crystal, case, theory, remark, Ru-F separation at the saddle point for the dissociating bond [Å], total net Bader charge of the adsorbed species in the TS geometry [e], zero-point energy correction to the forward activation energy [eV]
RuOF4* → RuOF3* + F* on Ru(0001) already carrying 5.9 × 10¹⁴ CH3/cm², 1.02 nm² of surface per periodic cell, rev-vdW-DF2, the saddle has no imaginary mode on a rigid slab, 2.89, -2.03, -0.03